Calculated properties

Compound  Symmetry  Theory  Result
Cs2 Se5  P2₁2₁2₁  r2SCAN+rVV10  ⟨q_Bader⟩(Cs) 0.79 e; ⟨q_Bader⟩(Se) -0.32 e
H10 K4 Mg3  I4/mmm  r2SCAN  m* of holes parallel to the (001) plane 0.75 m0; hole eff. mass (c direction) 39 m0